Calculated properties

Within HSEsol, Rb3K3Se4Cl2 [P-62m] is found to have an average volume per atom of 35.6 Å³ per atom.

Within r²SCAN, La(AsF6)F2 [C2/c] is found to have an average volume per atom of 18.4 Å³ per atom.

Y3Zr7Si8 [P1] (species: O2) was studied in r²SCAN, where its exothermicity of the O2 uptake reaction equals 12.00 eV per molecule and its first-step O2 uptake by mass equals 2.1 %.

SiH2F2 [P2_1/c] was studied in r2SCAN+D4, where its crystallographic density Dx equals 1.71 g/cm3 and its decomposition energy ΔEd (compound minus competing phases) equals 24 meV/atom.